Computed values

We ran ωB97X-D3(BJ) on the MoCl5·CH3C(O)OH adduct preceding gas-phase protolysis to Mo(CH3C(O)O)Cl4 and HCl (spin multiplicity 2) and found that its Mo-Cl internuclear distance for the bond broken in going from reactants to products is 2.39 Å, its Mayer bond order of the Mo–Cl bond broken in the reaction is 0.88, its H-O internuclear distance for the bond broken in going from reactants to products is 1.00 Å, its Mayer bond order of the H–O bond broken in the reaction is 0.85, its r(Mo–O) for the bond made in the reaction is 2.21 Å and its Mayer bond index of the Mo-O bond that the reaction creates is 0.33.